Computed values

When a neutral Si interstitial in Zr5Si2As (Fmmm) (32-atom cell) is calculated with r2SCAN, the near-Fermi-level density of states (DOS, window half-width ≈ 0.4 eV) is 0.651 states/eV per atom.
When vanadium at the titanium position (14-fold site) in Ti10Sn7 (#162) (1 out of 20) is calculated with PBEsol, the near-Fermi-level density of states (DOS, window half-width ≈ 0.4 eV) is 0.857 states/eV per atom.